First-principles data

According to r²SCAN+rVV10, the 10-cation-layer free-standing (0001) slab of hexagonal wurtzite ZnO (P63mc) (2×2 in-plane supercell, A = 36 Å², 2 OH⁻ added to the positive termination and an equal number of H⁺ to the negative one) (remark: not checked against measurements; sensitive to the arrangement of H) has a vacuum level on the side the polarization points toward minus that on the opposite side of -0.07 eV.